First-principles data

Q: What does r2SCAN give for an In atom (neighbours O at 2.17, 2.17, 2.19, 2.24, 2.28 and 2.31 Å; nearest metal Ga at 3.14 Å; 3.12 Å from the defect) at interstitial H (charge +1; as a hydroxyl; nearest metals Ga at 2.3 Å, In at 2.5 Å, In at 2.8 Å, In at 3.1 Å and Zn at 3.2 Å) in amorphous InGaZnO4 (cooled at 3 K/ps) (remark: not checked against measurements; a learned potential made the glass; without the cell's charged background, about 0.2 eV higher per unit of positive charge; with the core hole its sign may differ)?
A: The initial-state In 1s binding-energy shift (relative to its element's mean in the defect-free film) is 0.36 eV and the initial-state In 1s binding-energy shift (relative to the same atom without the defect) is 0.24 eV.

Q: What does r2SCAN give for an In atom (bonded to 5 O; 2.94 Å from the defect) at interstitial H (charge +1; as a hydroxyl; nearest metals In at 2.5 Å, In at 2.7 Å, Zn at 2.8 Å, In at 2.9 Å and In at 3.0 Å) in amorphous In-Ga-Zn-O (In:Ga:Zn = 5:1:3) (remark: not checked against measurements; a learned potential made the glass; without the cell's charged background, about 0.2 eV higher per unit of positive charge; with the core hole its sign may differ)?
A: The initial-state In 1s binding-energy shift (relative to its element's mean in the defect-free film) is -0.15 eV and the initial-state In 1s binding-energy shift (relative to the same atom without the defect) is 0.04 eV.

Q: What does r2SCAN give for an In atom (bonded to 6 O; 3.96 Å from the defect) at an O vacancy holding one H (charge +1; as H on metal; the missing O was bonded to 2 In and 2 Ga; nearest metals Ga at 1.8 Å, Ga at 2.0 Å, In at 2.3 Å, In at 2.4 Å and Ga at 3.4 Å) in amorphous In-Ga-Zn-O (In:Ga:Zn = 4:1:1) (remark: not checked against measurements; a learned potential made the glass; without the cell's charged background, about 0.2 eV higher per unit of positive charge; with the core hole its sign may differ)?
A: The initial-state In 1s binding-energy shift (relative to its element's mean in the defect-free film) is -0.20 eV and the initial-state In 1s binding-energy shift (relative to the same atom without the defect) is 0.14 eV.

Task: estimate the r2SCAN result for an In atom (bonded to 5 O; to 6 O without the defect; 2.80 Å from the defect) at an O vacancy holding one H (charge +1; as H on metal; the missing O was bonded to 3 In; nearest metals In at 2.3 Å, In at 2.7 Å, In at 2.8 Å, In at 2.8 Å and In at 3.6 Å) in In2O3 in the amorphous state (remark: not checked against measurements; a learned potential made the glass; without the cell's charged background, about 0.2 eV higher per unit of positive charge; with the core hole its sign may differ).
Answer: initial-state In 1s binding-energy shift (relative to its element's mean in the defect-free film) 0.40 eV and initial-state In 1s binding-energy shift (relative to the same atom without the defect) 0.37 eV

Q: What does r2SCAN give for an In atom (bonded to 5 O and 1 H; to 6 O without the defect; 2.06 Å from the defect) at an O vacancy holding one H (charge +1; as H on metal; the missing O was bonded to 2 In, 1 Ga and 1 Zn; nearest metals Zn at 2.0 Å, In at 2.1 Å, Ga at 2.3 Å, In at 2.5 Å and Zn at 3.2 Å) in amorphous In-Ga-Zn-O (In:Ga:Zn = 3:1:2) (remark: not checked against measurements; a learned potential made the glass; without the cell's charged background, about 0.2 eV higher per unit of positive charge; with the core hole its sign may differ)?
A: The initial-state In 1s binding-energy shift (relative to its element's mean in the defect-free film) is 0.32 eV and the initial-state In 1s binding-energy shift (relative to the same atom without the defect) is 0.39 eV.

Task: estimate the r2SCAN result for an In atom (bonded to 6 O; 3.08 Å from the defect) at interstitial H (charge +1; as a hydroxyl; nearest metals Zn at 2.4 Å, In at 2.6 Å, Ga at 2.7 Å, In at 3.1 Å and In at 3.1 Å) in amorphous In-Ga-Zn oxide (In:Ga:Zn = 3:1:1) (remark: not checked against measurements; a learned potential made the glass; without the cell's charged background, about 0.2 eV higher per unit of positive charge; with the core hole its sign may differ).
Answer: initial-state In 1s binding-energy shift (relative to its element's mean in the defect-free film) -0.03 eV and initial-state In 1s binding-energy shift (relative to the same atom without the defect) 0.06 eV

Task: estimate the r2SCAN result for an In atom (bonded to 5 O and 1 H; to 6 O without the defect; 1.93 Å from the defect) at interstitial H (charge -1; as H on metal; nearest metals Zn at 1.9 Å, In at 1.9 Å, In at 2.1 Å, In at 3.2 Å and In at 3.3 Å) in amorphous In-Ga-Zn oxide (In:Ga:Zn = 2:2:1) (remark: not checked against measurements; a learned potential made the glass; usually not the lowest form at this charge; without the cell's charged background, about 0.2 eV higher per unit of positive charge; with the core hole its sign may differ).
Answer: initial-state In 1s binding-energy shift (relative to its element's mean in the defect-free film) -0.30 eV and initial-state In 1s binding-energy shift (relative to the same atom without the defect) -0.15 eV

Task: estimate the r2SCAN result for an In atom (bonded to 5 O and 1 H; to 5 O without the defect; 1.97 Å from the defect) at interstitial H (charge -1; as H on metal; nearest metals In at 1.9 Å, In at 2.0 Å, Ga at 3.0 Å, In at 3.1 Å and In at 3.4 Å) in a-In-Ga-O (cation ratio In:Ga = 3:1) (remark: not checked against measurements; a learned potential made the glass; usually not the lowest form at this charge; includes a lasting rearrangement of the glass; without the cell's charged background, about 0.2 eV higher per unit of positive charge; with the core hole its sign may differ).
Answer: initial-state In 1s binding-energy shift (relative to its element's mean in the defect-free film) 0.26 eV and initial-state In 1s binding-energy shift (relative to the same atom without the defect) 0.32 eV

Task: estimate the r2SCAN result for an In atom (bonded to 6 O; 2.77 Å from the defect) at interstitial H (charge -1; as a hydroxyl; nearest metals Ga at 2.5 Å, Zn at 2.7 Å, In at 2.8 Å, Ga at 3.4 Å and Zn at 3.6 Å) in amorphous In-Ga-Zn-O (In:Ga:Zn = 1:1:4) (remark: not checked against measurements; a learned potential made the glass; metals trap two of the electrons, and in HSE06 such forms are almost never as stable as charge +1; includes a lasting rearrangement of the glass; without the cell's charged background, about 0.2 eV higher per unit of positive charge; with the core hole its sign may differ).
Answer: initial-state In 1s binding-energy shift (relative to its element's mean in the defect-free film) 0.51 eV and initial-state In 1s binding-energy shift (relative to the same atom without the defect) 0.48 eV

Q: What does r2SCAN give for an In atom (with a share of the trapped electrons; neighbours O at 2.11, 2.20, 2.32 and 2.56 Å; nearest metal In at 2.90 Å; 4.99 Å from the defect) at an O vacancy holding one H (charge -1; as H on metal; the missing O was bonded to 3 In and 1 Zn; nearest metals Zn at 1.9 Å, In at 2.2 Å, In at 2.2 Å, In at 2.8 Å and Zn at 3.5 Å) in amorphous In-Ga-Zn-O (In:Ga:Zn = 2:1:1) (remark: not checked against measurements; a learned potential made the glass; it may ionize in a larger cell; metals trap two of the electrons, and in HSE06 such forms are almost never as stable as charge +1; without the cell's charged background, about 0.2 eV higher per unit of positive charge; with the core hole its sign may differ)?
A: The initial-state In 1s binding-energy shift (relative to its element's mean in the defect-free film) is 0.32 eV and the initial-state In 1s binding-energy shift (relative to the same atom without the defect) is 0.20 eV.

Task: estimate the r2SCAN result for an In atom (bonded to 5 O; 3.47 Å from the defect) at an O vacancy (charge +2; the missing O was bonded to 3 In; nearest metals In at 2.3 Å, In at 2.5 Å, In at 3.0 Å, In at 3.2 Å and In at 3.5 Å) in amorphous In-Ga-Zn-O (In:Ga:Zn = 10:1:1) (remark: not checked against measurements; a learned potential made the glass; without the cell's charged background, about 0.2 eV higher per unit of positive charge; with the core hole its sign may differ).
Answer: initial-state In 1s binding-energy shift (relative to its element's mean in the defect-free film) 0.15 eV and initial-state In 1s binding-energy shift (relative to the same atom without the defect) 0.08 eV

Task: estimate the r2SCAN result for an In atom (bonded to 5 O; to 6 O without the defect; 2.31 Å from the defect) at an O vacancy (charge +2; the missing O was bonded to 2 In and 2 Ga; nearest metals Ga at 2.3 Å, In at 2.3 Å, Ga at 2.6 Å, In at 2.6 Å and In at 3.4 Å) in amorphous In-Ga-Zn-O (In:Ga:Zn = 4:2:3) (remark: not checked against measurements; a learned potential made the glass; without the cell's charged background, about 0.2 eV higher per unit of positive charge; with the core hole its sign may differ).
Answer: initial-state In 1s binding-energy shift (relative to its element's mean in the defect-free film) -0.01 eV and initial-state In 1s binding-energy shift (relative to the same atom without the defect) 0.20 eV